Calculated properties

Formula & Space group & System & Method & Remark & Result & experimental value \\
\hline
Hg4SSe & R-3m & in the In4SeS lattice & r²SCAN & doubtful: this method may have relaxed the cell to another structure than the given one & DOS near EF (about ±0.4 eV) 0.309 states/eV per atom & - \\
FeZn5Zr6 & Immm & - & GAM & - & DOS near EF (about ±0.4 eV) 0.684 states/eV per atom; near-EF spin polarization 20.97 %; largest atomic spin magnetic moment 1.730 Bohr magnetons & - \\
AuMn & P4/mmm & in the MnPd lattice & GGA-PBEsol & - & DOS near EF (about ±0.4 eV) 0.720 states/eV per atom; largest atomic spin magnetic moment 3.466 Bohr magnetons; orbital part of the moment on the most strongly magnetic element 0.018 Bohr magnetons & unstrained AuMn (CsCl type, tetragonally distorted at room temperature, P4/mmm): ordered moment 4.6 μB (for Mn, extrapolated to 0 K) \\
Co4Mn3Ni5 & Pmm2 & - & LDA & - & DOS near EF (about ±0.4 eV) 1.469 states/eV per atom; near-EF spin polarization 32.64 %; largest atomic spin magnetic moment 2.483 Bohr magnetons & - \\
Co2Ir12Ni & I4/m & - & LDA & - & DOS near EF (about ±0.4 eV) 1.185 states/eV per atom; near-EF spin polarization -2.38 %; largest atomic spin magnetic moment 1.070 Bohr magnetons & - \\
iron digermanide & P4/mmm & spin-restricted & r²SCAN & - & DOS near EF (about ±0.4 eV) 0.533 states/eV per atom; relative energy vs. the run started from ferromagnetic order 135.1 meV per Fe atom & - \\
C5Ge2Pb9 & R3m & - & EV93 & - & DOS near EF (about ±0.4 eV) 0.422 states/eV per atom & - \\
Mn3C & Pnma & - & BEEF-vdW & - & DOS near EF (about ±0.4 eV) 1.168 states/eV per atom & - \\